Computed values

## half-Heusler BiNiGd, neutral oxygen in an interstitial position (O(i)), 24-atom supercell
r2SCAN meta-GGA results
cell spin magnetic moment: 56 μ_B
highest spin moment of any atom: 6.840 μ_B

## (010)-oriented Ga5Co6Fe surface (Cmmm, orthorhombic), 12.1-Å-thick slab
r2SCAN meta-GGA results
N(E) within ~0.2 eV of EF: 0.495 states/eV per atom
electron spin polarization in an energy window around EF: 3.73 %
highest spin moment of any atom: 2.943 μ_B

## MgLaCuGa2 (I-4m2), (100) surface, 8.5 Å film
DFT (PBEsol) results
N(E) within ~0.2 eV of EF: 0.502 states/eV per atom

## Zr3Mn3Ge2Si (P-62m)
HSEsol results
N(E) within ~0.2 eV of EF: 0.267 states/eV per atom
electron spin polarization in an energy window around EF: 6.79 %
highest spin moment of any atom: 3.579 μ_B

## Al6Zn3La2 (P31m, trigonal), lanthanum-site lutetium (Lu(La)), 1/6 substitution
PET-MAD-S 1.6 (machine-learned potential) results
ΔE_sub: 0.75 eV

## Cr2Ta4C3 (P3m1, trigonal), neutral native chromium interstitial (Cr(i)), 36-atom host supercell, chemical potentials taken from the elemental phases
HSE06 hybrid DFT results
remark: doubtful: it includes the strain energy of another functional's geometry
formation enthalpy: 4.68 eV

## In3Cu (P2_1/m, monoclinic)
r2SCAN meta-GGA results
N(E) within ~0.2 eV of EF: 0.352 states/eV per atom

## Zn5Pt6Zr (C2/m, monoclinic), neutral zirconium on the platinum site (Zr(Pt)) (next to 4 Pt, 7 Zn and 1 Zr), 36-atom supercell
HSE06 hybrid DFT results
N(E) within ~0.4 eV of EF: 0.241 states/eV per atom

## Ca5As4P4 (C2/m, monoclinic)
PET-OMAD-S (machine-learned potential) results
arithmetic mean of the Voigt and Reuss shear moduli: 35.14 GPa
VRH-averaged elastic modulus E: 85.22 GPa
polycrystalline Poisson's ratio ν (Hill average): 0.212
vL (polycrystal): 5.285 km s⁻¹
aggregate shear-wave velocity VS: 3.193 km s⁻¹
θD^el: 368.9 K

## Sc8Ge3BiTe4 (R-3m, rhombohedral)
r2SCAN meta-GGA results
unit cell dimension a: 8.141 Å
lattice parameter c: 20.20 Å

## Al3Ni2U (Cmmm, orthorhombic)
BEEF-vdW results
N(E) within ~0.4 eV of EF: 0.942 states/eV per atom
highest spin moment of any atom: 2.053 μ_B

## Pt2CuGa (I4/mmm), neutral Pt vacancy, 32-atom cell
r2SCAN meta-GGA results
average outward displacement of the defect's nearest neighbors: -0.056 Å
maximum change in position of a host atom: 0.085 Å

## ZrHf2Mg (P4mm, tetragonal)
TM results
N(E) within ~0.4 eV of EF: 0.925 states/eV per atom

## ordered Hg0.2Zn0.8S0.4Te0.6 (R3m, rhombohedral), neutral sulfur vacancy defect (Vac(S)) (site 1 of 2), 40-atom host supercell, chemical potentials taken from the elemental phases
DFT-LDA results
remark: doubtful: it includes the strain energy of another functional's geometry
formation enthalpy: 3.97 eV

## (100)-oriented PdTa5 surface (Cmmm, orthorhombic), 9.2-Å-thick slab
r2SCAN meta-GGA results
surface energy per unit area: 2.41 J/m2

## (10-10)-oriented Au4Y2Mg3 surface (P-3m1, trigonal), 4.1-Å-thick slab
HSE06 hybrid DFT results
N(E) within ~0.2 eV of EF: 0.454 states/eV per atom

## V2W (C2/m)
DFT (PBEsol) results
θD^el: 367.2 K

## Mo2V3ZrN6 (P3m1, trigonal), neutral zirconium vacancy defect (Va(Zr)), 48-atom host supercell, chemical potentials taken from the elemental phases
TM results
remark: doubtful: it includes the strain energy of another functional's geometry
formation enthalpy: 2.44 eV

## Pb4CaS5 (I4/m, tetragonal), neutral sulfur vacancy defect (Vac(S)) (next to 1 Ca and 5 Pb), 30-atom supercell
HSE06 hybrid DFT results
calculated widest gap in the density of states around EF: 0.889 eV
calculated E_gap (HOMO-LUMO): 0.889 eV

## Sn2Pd (Fm-3m, cubic)
r2SCAN meta-GGA results
unit cell dimension a: 6.497 Å
mass per unit volume: 8.327 g/cm3
average nearest-neighbor distance ⟨dNN⟩: 2.813 Å
mean separation ⟨d⟩ between palladium and its 8 closest neighbors: 2.813 Å

## V2FeCoPtNi3 (Imm2)
DFT (PBEsol) results
V/N: 11.6 Å³ per atom

## (11-20)-oriented InZr6C surface (R-3, rhombohedral), 4.3-Å-thick slab
HSE06 hybrid DFT results
remark: doubtful: it includes the strain energy of another functional's geometry
surface energy per unit area: 1.71 J/m2

## (110)-oriented Zn3Ca2Ge surface (Pmc2_1, orthorhombic), 11.4-Å-thick slab
HSE06 hybrid DFT results
remark: doubtful: it includes the strain energy of another functional's geometry
surface energy per unit area: 1.09 J/m2

## InCu4Pd (F-43m, cubic), neutral hydrogen in an interstitial position (H(i)), 24-atom host supercell, chemical potentials taken from the elemental phases
DFT (PBEsol) results
formation enthalpy: 0.20 eV

## ordered Sn0.5Ge0.5S0.5Te0.5 (Pm, monoclinic), two-dimensional (2D) nanosheet, 1 layer thick
DFT-LDA results
formation enthalpy: -0.15 eV per atom

## RuKTeO6 (P312, trigonal), neutral native ruthenium interstitial (Ru(i)), 27-atom supercell
SOGGA11 results
remark: not the ground state
cell spin magnetic moment: 7.001 μ_B
highest spin moment of any atom: 1.416 μ_B

## PtPd2Te3Se3 (R3)
r²SCAN+D3(BJ) results
unit cell dimension a: 6.760 Å
lattice parameter c: 15.06 Å
mass per unit volume: 8.589 g/cm3
average nearest-neighbor distance ⟨dNN⟩: 2.602 Å
average layer spacing d_avg: 5.019 Å

## (10-10)-oriented In3CuIr2Mg3 surface (P-62m, hexagonal), 19.8-Å-thick slab
vdW-DF-cx results
remark: doubtful: it includes the strain energy of another functional's geometry
surface energy per unit area: 1.57 J/m2

## NbMo2VO8 (Cmmm, orthorhombic), neutral molybdenum vacancy defect (Va(Mo)), 24-atom supercell
DFT (PBEsol) results
remark: not the ground state
N(E) within ~0.4 eV of EF: 0.410 states/eV per atom
electron spin polarization in an energy window around EF: 11.20 %
cell spin magnetic moment: 2.392 μ_B
highest spin moment of any atom: 1.118 μ_B

## ZnPtSr2 (P2_1/m, monoclinic)
MACE-MPA-0 (machine-learned potential) results
V/N: 29.1 Å³ per atom

## ZnGa2S4 (P-42m), P substituting for S, 1 in 16
DFT-LDA results
remark: doubtful
calculated widest gap in the density of states around EF: 0.946 eV

## (11-20)-oriented lanthanum scandate surface (P-6m2, hexagonal), 17.8-Å-thick slab
HSE06 hybrid DFT results
surface energy per unit area: 1.71 J/m2